compound; symmetry; case; method; remark; result
TiAl3-type Pd₃V; -; ε_biax = -2% in the (001) plane; MEAM (force field); without LO-TO splitting; highest optical phonon frequency at Γ 265 cm-1
α-elemental tin; Fd3̄m, no. 227; [110]–[001] shear strain: +6.75%; PET-OMAD-S (machine-learned potential); -; "E(ε) − E(0) 11.10 meV per atom; tangential stress 1.455 GPa"
C₂N₂TaZr₃; R3̄m, no. 166; ε_biax = +1.5% in the (0001) plane; r²SCAN; -; "DOS within ~0.2 eV of E_F 0.298 states/eV per atom; E(ε) − E(0) 8.680 meV per atom; direction-averaged in-plane stress σ_ip (positive for tension) 7.625 GPa"
MgIn₂SnAs₄ (magnesium indium tin arsenide); I4̄2m, no. 121; -; CHGNet 0.3.0 (machine-learned potential); -; wavenumber of the lowest-lying optical phonon at the Brillouin zone centre (negative if imaginary) 26.07 cm-1
HfTiNS; R3m; -; GGA-PBEsol; -; incompressibility 198 GPa
SrCaAuSb (strontium calcium gold antimonide); F4̄3m, no. 216; uniaxial [100] strain of +0.75%; GGA-PBEsol; without LO-TO splitting; highest optical phonon frequency at Γ 154 cm-1
Sr4Sc4In3Ga; I4mm; -2% uniaxial strain along [110]; HISS; -; volume per atom 31 Å^3/atom
In₃N₂P; P3m1, no. 156; -; r²SCAN; -; DOS within ~0.4 eV of E_F 0.064 states/eV per atom
TaNb3Ni4Ga4; P-43m; -; SevenNet-l3i5 (machine-learned potential); -; incompressibility 173 GPa
intermetallic Sc₃Co; P6₃/mmc, no. 194; constrained to the Sc₃Sn lattice; r²SCAN+rVV10; doubtful: the cells may be in different spin or electronic states, so their differences needn't come from the stated change; DOS within ~0.2 eV of E_F 1.635 states/eV per atom
TlSe-type GaInTe₂; -; ε_biax = -2% in the (110) plane; HSE; -; "E(ε) − E(0) 4.725 meV per atom; direction-averaged in-plane stress σ_ip (positive for tension) -1.227 GPa"
Ge₂Si; I4₁/amd, no. 141; ε_biax = -1% in the (110) plane; GFN1-xTB (tight binding); -; volume per atom 23 Å^3/atom
VO₃ (vanadium oxide); P6₃22, no. 182; -; HSE; -; magnetization M 0.2 μB/atom
InAl₅P₆ (indium aluminum phosphide); P3m1, no. 156; -; LDA; -; calculated energy gap 1.2 eV
BaHAt; P4/nmm; -; GGA-PBEsol; -; volume per atom 29 Å^3/atom
ferroelectric lithium metaniobate; R3c, no. 161; pressurized to 3 GPa; r²SCAN; -; ΔV/V -2.334 %
Na3Ag3As2; R-3m; -; HSE; -; maximum zone-centre phonon frequency ω_max of the modelled cell 253.2 cm-1
CHfNZr; I4₁md, no. 109; -; PET-MAD-S 1.6 (machine-learned potential); without LO-TO splitting; highest optical phonon frequency at Γ 573 cm-1
AsFrNa₂S₄; I4̄2m, no. 121; -; r²SCAN; -; hole effective mass m_h* harmonically averaged over directions 1.427 m0
BeCd₃S₄ (beryllium cadmium sulfide); I4̄2m, no. 121; -; GW (G₀W₀@r²SCAN); -; calculated energy gap 2.9 eV
intermetallic Ti₃Pd₂; I4/mmm, no. 139; -; BEEF-vdW; -; volume per atom 16 Å^3/atom
Li2SiSSe2; Cmc21; -; r²SCAN; -; electron effective mass 0.57 m0
hexagonal indium mononitride; -; uniaxial [11̄00] strain of +3%; MS2; -; "E(ε) − E(0) 6.756 meV per atom; uniaxial stress (+ tensile, − compressive) 4.758 GPa"
HfTaV2Ge2; P4mm; -; HSE; -; DOS within ~0.2 eV of E_F 0.267 states/eV per atom